[PBEsol+U] Cs2Pt2NiSe4 (space group Fmmm): hole mass (harmonic mean over directions) = 0.932 m_e
[r2SCAN+D3(BJ)] AgGaP2SeS5 (space group P1, triclinic) (remark: doubtful): hole mass (harmonic mean over directions) = 1.078 m_e